Compound  Space group  Case  Functional  Remark  Result
pristine TiN(100)  -  N atom (bonded to N, and to Ti of the surface) of intact adsorbed N2, at a coverage of 0.86/nm²  r2SCAN on r2SCAN+rVV10 geometries  -  Bader charge of N (ground state) -0.39 e; Bader charge of N (with the core hole, counting its charge) -0.85 e; adsorbate's gain of Bader electrons with the core hole (which overstates the charge transfer) 1.09
hydroxylated (-111) surface of monoclinic ZrO2, with 4.5 bridging OH groups per nm²  -  reaction EtOH → OEt* + H* (by O-H scission; EtOH = ethanol), 1.33 nm² periodic slab, gas held at 10 Pa  transition-state theory on rev-vdW-DF2//r2SCAN+rVV10  this method missed its lab check on sticking probabilities; a lower path may exist; includes a rearrangement of the surface; the product can fall back, so it assumes a further step that takes 1 s; with estimated vibrations  log10 of the net rate per site in s⁻¹, ignoring competing reactions (150 °C) -4.6; log10 of the net rate per site in s⁻¹, ignoring competing reactions (250 °C) -5.0; log10 of the net rate per site in s⁻¹, ignoring competing reactions (350 °C) -6.2; log10 of the net rate per site in s⁻¹, ignoring competing reactions (450 °C) -7.0
cubic LaMg3  Fm-3m, no. 225  DFT-r2SCAN optimised crystal structure  r2SCAN+SOC  -  product ρλ of resistivity and mean free path (constant mean free path) 17.4 ×10⁻¹⁶ Ω m²
H adatom on Mo(110) precovered with 11.4 H atoms per nm²  -  surface cell area 1.75 nm²  optB88-vdW//rev-vdW-DF2  the same calculation in rev-vdW-DF2 missed its lab check on clean surfaces; the clean surface's cell may differ in width  change in adsorption energy from the clean surface (positive if weaker) -0.01 eV
adsorbed cyclo[C(CH(CH3)2)CHCH2C(CH3)CHCH] on the Ru(0001) surface  -  -  RPBE//rev-vdW-DF2  the same calculation in rev-vdW-DF2 missed its lab check  formation energy (against CH4(g) and H2(g)) 10.03 eV
reaction AlH(CH3)2(a) → Al(CH3)2(a) + H(a) on Al-terminated γ-TiAl(110)  -  -  harmonic transition-state theory on optB88-vdW//rev-vdW-DF2  the same calculation in rev-vdW-DF2 missed its lab check on barriers; further bonds break past the saddle  log10 of the forward rate constant in s⁻¹ (200 °C) 12.9; log10 of the forward rate constant in s⁻¹ (300 °C) 12.9; log10 of the forward rate constant in s⁻¹ (400 °C) 13.0; log10 of the backward rate constant in s⁻¹ (300 °C, per site at unit coverages) 10.1; log10 of the reaction probability per collision from the gas (300 °C) 0.0
hydroxylated α-cristobalite SiO2(101) (single silanols, 4.9 OH/nm²)  -  Al atom (bonded to 4 C) of intact adsorbed Al2Me6, at a coverage of 0.61/nm²  r2SCAN ΔSCF on r2SCAN+rVV10 geometries  not checked against measurements; partly dissociated, with a bond stretched by over 18%  core-level Al 2p3/2 binding-energy shift (relative to Al bonded to 4 C in gaseous Al2Me6) -0.86 eV; initial-state part of the Al 2p3/2 shift (relative to Al bonded to 4 C in gaseous Al2Me6) -0.26 eV; final-state (screening) part of the Al 2p3/2 shift (relative to Al bonded to 4 C in gaseous Al2Me6) -0.60 eV
gas-phase reaction MoOBr3 → MoBr3 + O  -  -  rev-vdW-DF2//PBE0-D3(BJ)  not checked against measurements  reaction enthalpy at 298 K 674.1 kJ/mol
Hf0.5Zr0.5O2 in the orthorhombic Pbcn structure with 6.25% Y and 6.25% Ta substitution on the cation sublattice  -  stress-free, Hf14Zr14Y2Ta2O64 SQS supercell, one configuration  HSE06 on r2SCAN+rVV10 geometries  not checked against measurements  highest filled level relative to the polar Pca21 phase's (aligned at the anions) -0.36 eV; lowest empty level relative to the polar Pca21 phase's (aligned at the anions) 0.15 eV
O at the asymmetric 82° grain boundary (-1 3 -2)/(-1 0 1) in C54 TiSi2  -  lowest arrangement found, 4.97 solute atoms per nm², with a the shortest axis and c the longest  DFT-PBEsol  not checked against measurements; the solute changed the boundary's structure; a lower structure may exist  segregation energy from its most stable site in bulk TiSi2 (negative if bound) (mean per solute atom) -1.81 eV
gas-phase reaction GeH2 → GeH + H  -  -  r2SCAN-D4//PBE0-D3(BJ)  -  bond dissociation enthalpy at 298 K 281.8 kJ/mol
anatase-phase TiO2 with 1 Ti replaced by Y and 1 O replaced by F in a cell of 8 formula units  -  lowest in energy of the arrangements tried, cell shape and volume relaxed  DFT-PBEsol  the same calculation in r2SCAN+rVV10 missed its lab check; these methods wrongly put other TiO2 phases below rutile  energy relative to the rutile phase -78.0 meV per formula unit
BOC(CF3)(CHC(CF3)(O)) adsorbed on the Ir(211) surface  -  -  RPBE//rev-vdW-DF2  the same calculation in rev-vdW-DF2 missed its lab check  formation energy (against BH3(g), H2O(g), CH4(g), HF(g) and H2(g)) 8.80 eV
Cl-doped Cu(111) (one substitutional dopant, site 4.1 Å below the surface)  -  -  BEEF-vdW on rescaled rev-vdW-DF2 geometries  the same calculation in rev-vdW-DF2 missed its lab check on pure metals  substitution energy (Cl taken from gaseous HCl minus ½ H2, Cu returned to solid Cu) 2.23 eV
OH-terminated amorphous Al2O3 (7.2 OH nm⁻²)  -  reaction C3H9OSi* + H2 → C3H10OSi + H* at a full inhibitor layer of hexamethyldisilazane (bound by SiMe3(NHSiMe3) + H* → SiC3H9* + SiC3H11N; 2.7 per nm²), 1.11 nm² supercell  r2SCAN+rVV10  one patch of a glass that a learned potential made; the slab has a lower form  length of the new H-Al bond in the product 1.69 Å
zinc oxide  -  arsenic on the zinc site, net charge +1 e  DFT-r2SCAN  such values missed their lab check  initial-state O 1s binding-energy shift from the perfect crystal (mean over 3 atoms 1.8 Å from the defect's centre) 1.65 eV; initial-state O 1s binding-energy shift from the perfect crystal (one atom 2.7 Å from the defect's centre) -0.52 eV